Crystal & Symmetry & System & Method & Remark & Result \\
\hline
Mo(CO)6 adsorbed on amorphous SiO2 with 4.1 F per nm² & - & coverage 0.69 per nm², intact & r2SCAN+rVV10 & not checked against measurements; one small patch, and a learned potential made the glass; the surface is metastable, as it has a lower form & binding energy to the surface (negative if bound) -0.66 eV \\
superlattice of alternating (001) layers of anatase TiO2 and SiO2 & - & period of 2 + 2 cation planes, relaxed to zero stress, P21/m symmetry, axes a ≤ b referred to the ideal anatase cell & LDA & the same calculation in r2SCAN+rVV10 missed its lab check & frequency of the a-polarised soft phonon 416 1/cm; frequency of the soft mode polarized along b 431 1/cm; soft phonon frequency for polarization along c 512 1/cm; ratio of the soft-mode dielectric strength to the ionic permittivity along a 0.21; ratio of the soft-mode dielectric strength to the ionic permittivity along b 0.42; fraction of the c-axis ionic permittivity due to the soft mode 0.76 \\
CH3Cl(ads) on NiSi(111) with Ni/Si termination & - & - & detailed balance with unit sticking on r2SCAN+rVV10//rev-vdW-DF2 & the same calculation in rev-vdW-DF2 missed its lab check on binding energies & log10(k_des/s⁻¹) at 200 °C 10.4; log10(k_des/s⁻¹) at 300 °C 11.1; log10(k_des/s⁻¹) at 400 °C 11.5 \\
ZnTe & F-43m & interstitial Cu atom at a coherent twin interface on the (111) plane, rotational twin, defect charge q = +1 & HSE06 on r2SCAN geometries & not checked against measurements & minimum segregation energy over sites in the planar fault, for the side of the polar fault on which the defect has the lower energy, negative if bound to the fault -0.023 eV \\
4H-SiC & - & interstitial nitrogen diffusion, path: the lowest for long-range travel within one plane, charge 0 & PBEsol & a rival form or path lies close; not checked against measurements & migration volume (positive if pressure raises the barrier) -1.0 Å³ \\
Pd & Fm-3m & intrinsic SF on (111), ε_xx = ε_yy = −2%, with x and y in the plane & r²SCAN & rough & excess volume per unit fault area, ΔV/A 0.04 Å \\
a regular Al-O bond near the interface of amorphous Al2O3 on amorphous InGaZn4O7 & - & 1.3 Å into the amorphous Al2O3 from interface 2, total charge 0, reaction: Al-O + H2 → Al-H + H-O & HISS & one path at one site in one model; more than one step, with one saddle converged; not checked against measurements & apparent activation energy relative to the separated neutral site and gas-phase H2 2.91 eV \\
acac ligand loss from adsorbed Ir(acac)(CO) to give Ir(CO)* and acac* on Ir(111) & - & acac: acetylacetonate & RPBE//rev-vdW-DF2 & this method puts whole depositions too far uphill & surface reaction energy ΔE, each adsorbate in its own cell 0.86 eV \\
gaseous ZnMe(SiH3) & - & name: methyl(silyl)zinc & ωB97X-D3(BJ) & - & zero-point energy 1.628 eV \\
monoclinic ZrO2 & P2_1/c & sulfur atom occupying an oxygen lattice site, O site with Zr coordination number 3 and average bond distance 2.09 Å, supercell moment 1 μB for charge +1, 0 μB for charge 0 & HISS & it has rearranged away from the named sites; one charge is never the lowest (negative U); such values missed their lab check & free-to-bound emission linewidth at 0 K (electron capture in charge state +1) 0.65 eV \\
amorphous HfO2 capacitor with TiN(001) electrodes & - & Al on N's site (2.6 Å into the amorphous HfO2 from the electrode's outer plane; nearest its centre are Al at 0.0 Å, O at 1.8 Å and O at 1.9 Å) in a stack & PBEsol on r2SCAN geometries & atoms' shifts narrowly missed their lab check; one small model of the interface; the stack has a lower, rebuilt form; includes a wider rearrangement of the stack; atoms move off their sites & defect-induced chemical shift of the hafnium 4f binding energy (initial state, one atom, 3rd highest value among 3 environments at 3.0 Å from the defect centre) 0.32 eV; initial-state contribution to the defect-induced Hf 4f binding-energy shift ΔE_B of an individual atom 3.0 Å from the defect center (algebraically 2nd highest of 3 distinct shifts at that distance) 0.41 eV; defect-induced chemical shift of the hafnium 4f binding energy (initial state, one atom, highest value among 3 environments at 3.0 Å from the defect centre) 0.66 eV; defect-induced initial-state Hf 4f CLS of a single atom at 3.1 Å from the centre of the defect -0.15 eV; defect-induced initial-state Ti 2p CLS of a single atom at 3.4 Å from the centre of the defect -0.26 eV; defect-induced initial-state O 1s CLS of a single atom at 3.4 Å from the centre of the defect 0.21 eV \\
Σ11 (332)[1-10] symmetric tilt grain boundary in bcc Mo & - & - & LAK + Landauer transport & the same calculation in r2SCAN missed its lab check & resistance-area product 0.959 fΩ m²; average electron reflection coefficient 52.6 %; Landauer conductance divided by cross-sectional area 0.5484 ×10¹⁵ S/m² \\
ligand exchange [Ti(OH)4(H2O)2] + HCO3⁻ + H⁺ → [Ti(HCO3)(OH)3(H2O)2] + H2O in water & - & ligand, in any protonation state: carbonate & r2SCAN-D4/SMD//B3LYP-D4 with no outer waters and a literature proton hydration energy & not checked against measurements, and ωB97M-V/SMD's mean absolute error on binding constants is 8.1 log units & log_10 K (25 °C) 9.5 \\
In-Ga-Zn oxide (amorphous, 4:2:3 metal atomic ratio) & - & Ga atom (with a share of the trapped electrons; neighbours O at 1.86, 1.90 and 1.94 Å; nearest metal In at 2.76 Å; 3.07 Å from the defect) at interstitial H (charge -1; as a hydroxyl; nearest metals Zn at 2.7 Å, Ga at 2.7 Å, Zn at 2.7 Å, In at 2.8 Å and In at 3.0 Å) & r2SCAN ΔSCF & not checked against measurements; a learned potential made the glass; metals trap two of the electrons, and in HSE06 such forms are almost never as stable as charge +1; includes a lasting rearrangement of the glass; without the cell's charged background, about 0.2 eV higher per unit of positive charge & XPS chemical shift ΔE_b of the Ga 2p level relative to its mean in the defect-free film -0.25 eV \\
amorphous Si3N4 surface with 4.3 NH2 nm⁻² and 4.3 NH nm⁻² & - & reaction [CHO2]* + HfCl4 → Cl* + [CHO2]HfCl3 at a full inhibitor layer of HCOOH (bound by HCOOH + NH2* → CHO2* + NH3; 4.3 per nm²), less one molecule per cell,, lateral cell area 1.16 nm², under 10 Pa of gas & transition-state theory on optB88-vdW//r2SCAN+rVV10 & not checked against measurements; its edge-sharing tetrahedra may be unusually reactive; one patch of a glass that a learned potential made; the slab has a lower form; with estimated vibrations & E_A (Arrhenius) for volatile product desorption at 250 °C 1.18 eV; log10(k_des/s⁻¹) of the gaseous product at 250 °C 7.5 \\
cubic diamond (C) & - & boron–vacancy complex (B(C)–Va(C)), q = -1, S = 1, approx. C3v & r2SCAN on HSE06 geometries & such values missed their lab check; not corrected for spin contamination & ZFS parameter D (spin-spin only) 4473 MHz; magnitude of the spin-spin contribution to the fine-structure parameter E 0.00 MHz \\
an isolated pair of neutral He and Ga atoms & - & lowest electronic state found, relative to the separate atoms & scalar-relativistic LDA & not checked against measurements & pair potential V(r) at r = 1.3 Å 3.493 eV; pair potential V(r) at r = 1.4 Å 2.370 eV; pair potential V(r) at r = 1.5 Å 1.621 eV; pair potential V(r) at r = 1.6 Å 1.109 eV; pair potential V(r) at r = 1.8 Å 0.504 eV; pair potential V(r) at r = 2 Å 0.205 eV \\
the aqueous equilibrium [MoO2(C4H5O6)(OH)(H2O)] ⇌ [MoO2(C4H4O6)(OH)(H2O)]⁻ + H⁺ & - & ligand, in any protonation state: L-tartrate & ωB97M-V/SMD//B3LYP-D4 with 12 explicit outer waters & this method missed its lab check; the method's mean absolute error on like measurements is 1.6 log units & pKa value at 25 °C 3.9; standard reaction Gibbs energy at 25 °C 22.2 kJ/mol \\
P42/nmc Hf0.5Zr0.5O2 containing 1.56% uncompensated V_O per O site & - & in-plane lattice fixed to the polar phase's (111) plane at +2% biaxial strain, most stable orientation of this phase, one Hf16Zr16O63 special quasirandom structure & LDA & the same calculation in r2SCAN+rVV10 missed its lab check; the tetragonal cell is distorted, and is tetragonal only on average & mean static dielectric constant at fixed strain 39.9; out-of-plane static permittivity at fixed strain, fourfold axis about 55° from the film normal 29.1; ε_min^S (static, smallest principal value) 18.9; intermediate principal clamped static permittivity ε^S 37.8; largest principal static dielectric constant at fixed strain 63.0 \\
gaseous SnCl3(NC4H8)⁻ & - & doublet, anion of: trichloro(pyrrolidino)tin & ωB97X-D3(BJ) & - & shortest centre–ligand Sn–Cl bond distance 2.430 Å; longest centre–ligand distance r_max(Sn–Cl) 2.509 Å; internuclear separation R(Sn–N) 2.040 Å; smallest Cl–Sn–Cl valence angle 104 degrees; maximum Cl–Sn–Cl valence angle 148 degrees; smallest Cl–Sn–N valence angle 96 degrees \\
the reaction Ru(tmm)(CO)3* → Ru(CH2C(CH)CH2)(CO)3* + H* on Ru(0001) & - & tmm: trimethylenemethane & harmonic transition-state theory on RPBE//rev-vdW-DF2 & - & log10(k_f/s⁻¹) at 200 °C 7.6; log10(k_f/s⁻¹) at 300 °C 8.5; log10(k_f/s⁻¹) at 400 °C 9.2; log10 of the reactive sticking coefficient at 300 °C -0.3 \\
SiO2/Si(110) (model 2) & - & O atom (bonded to 2 Si at 1.62 to 1.63 Å with an angle of 154°; 0.8 Å into the Si from the interface) in a stack & HSE06 & one small model of the interface & IAO partial charge on O in the ground state -0.90 e \\
gas-phase electron-impact dissociative ionization CH2(SiH3)2 + e⁻ → SiH3CHSiH3⁺ (rearranged) + H + 2e⁻ & - & parent molecule: 1,3-disilapropane & ωB97M-V//ωB97X-D3(BJ) & not checked against measurements & E_th (thermochemical, 0 K) 10.44 eV \\
Rh & Fm-3m & Os substituting for Rh at the unstable stacking fault for 1/6[11-2] slip on (111) & r²SCAN & not checked against measurements & segregation energy at the site closest to the fault plane (negative = bound) 0.097 eV; minimum segregation energy among sites near the fault, negative if attractive -0.057 eV; change in fault energy per 1% of sites, estimated for a dilute random solid solution 1.6 mJ/m² \\
SiBr3CH3 on the Si/Ti-terminated C54 TiSi2(131) surface (a < b < c setting) & - & - & detailed balance with unit sticking on optB88-vdW//rev-vdW-DF2 & the same calculation in rev-vdW-DF2 missed its lab check on binding energies & log10(k_des/s⁻¹) at 200 °C 3.9; log10(k_des/s⁻¹) at 300 °C 6.1; log10(k_des/s⁻¹) at 400 °C 7.6 \\
(2×1)-reconstructed Si(100) surface with each dimer atom capped by a single H & - & band of the antisymmetric C-H stretch of CH3 bonded to N (the higher in wavenumber of 2 such; 3 modes per cell) at the reacting site after the step Si-H* + HfCp(NMe2)3 → Si-Hf(C5H5)(NMe2)2* + HNMe2, slab model with a cell area of 1.2 nm² & r2SCAN+rVV10 & the product may have lower forms & average length of the stretching bonds 1.094 Å; Cartesian interatomic force constant along the bond 29.5 eV/Å² \\
Pt & - & substitutional iridium atom & RPBE & the same calculation in PBEsol missed its lab check & relaxation volume -1.3 Å³; slope of the defect formation energy versus biaxial strain in the (111) plane (tensile positive) 14 meV/%; ∂E_form/∂ε for [100] uniaxial loading with free lateral relaxation, tensile strain positive 3 meV/% \\
the gas-phase reaction [Sb(OtBu)3]2 → 2 Sb(OtBu)3 & - & - & r2SCAN-D4//PBE0-D3(BJ) & not checked against measurements; the dimer is a loose pair & ΔH_diss(298 K) 33.2 kJ/mol \\
In-Ga-Zn oxide (amorphous, 3:1:1 metal atomic ratio) & - & O atom (bonded to 2 In and 1 Ga; 3.68 Å from the defect) at interstitial H (charge -1; as a hydroxyl; nearest metals In at 2.5 Å, In at 2.6 Å, In at 2.7 Å, Zn at 2.8 Å and In at 2.8 Å) & HSE06 on r2SCAN geometries & such values missed their lab check; a learned potential made the glass; metals trap two of the electrons, and in HSE06 such forms are almost never as stable as charge +1; includes a lasting rearrangement of the glass; the sign means little, as η is near 1 & nuclear quadrupole coupling constant C_Q of ¹⁷O -3.53 MHz \\
the gas-phase reaction Pt(CO)3(NMe3) → Pt(CO)2(NMe3) + CO & - & - & a collision-limit estimate on CCSD(T)//PBE0-D3(BJ) & not checked against measurements & upper limit of log10 k∞ (k∞ in s⁻¹) at 200 °C 12.8 \\
In2O3 with an amorphous structure & - & O atom (neighbours In at 2.11 Å (which has 5 O), In at 2.26 Å (5 O), In at 2.26 Å (5 O), In at 2.62 Å (6 O); 2.75 Å from the defect) at an O vacancy (charge 0; the missing O was bonded to 3 In; nearest metals In at 1.5 Å, In at 2.0 Å, In at 2.3 Å, In at 3.4 Å and In at 3.6 Å), 1 eV broadening, energies calibrated against the measured ZnO peak & r2SCAN with a full core hole & such values missed their lab check; a learned potential made the glass; it may ionize in a larger cell & oxygen K-edge XAS onset (0.25 Mb cross-section threshold) 530.64 eV; normalized first moment of the O K-edge XAS spectrum over 528–548 eV 537.73 eV; O K-edge XANES peak energy (peak 1 of 4) 532.5 eV; O K-edge photoabsorption peak location (no. 2 of 4) 535.4 eV; O K-edge XANES peak position (peak 3 of 4) 537.1 eV; energy position of peak 4 of 4 in the O K-edge X-ray absorption near-edge structure 544.4 eV \\
electron-induced dipolar dissociation (DD) of an isolated SrBr molecule into Sr⁺ and Br⁻ & - & - & B2GP-PLYP-D3(BJ)//ωB97X-D3(BJ) & not checked against measurements & E_th (thermochemical, 0 K) 6.15 eV \\